compound & space group & case & theory & result \\
\hline
silicon & - & Hf at an interstitial site (Hf$_{i}$), charge +1, spin 3/2, about Td symmetry, nucleus: Si with 4 Si at 2.34 to 2.36 Å, 4.54 Å from the atom with the most spin, mean of 12 alike & r2SCAN on HSE06 geometries & Voronoi atomic spin population ρ 0.013 electrons \\
4H-SiC & P63mc & interstitial N, 4H polytype, charge +2, spin 1/2, about Cs symmetry, nucleus: Si with 4 C at 1.84 to 1.90 Å, 2.67 Å from the atom with the most spin & HSE06 & Voronoi atomic spin population ρ 0.056 electrons; s-projected spin magnetization within the atom's PAW sphere 0.004 electrons; spin-up minus spin-down p occupation in the atom's PAW sphere 0.036 electrons; atomic d spin population ρ$_{d}$ (PAW sphere) 0.011 electrons \\